DFT results

tetragonal ZrMoN2 (P4/mmm, #123) | PBEsol | N(E) within ~0.2 eV of EF 0.634 states/eV per atom | avg. Fermi velocity vF 5.205 10⁵ m/s
Ti (Fm-3m) | PBE | N(E) within ~0.4 eV of EF 1.708 states/eV per atom | ω_max(Γ) of the simulation cell 218.9 cm⁻¹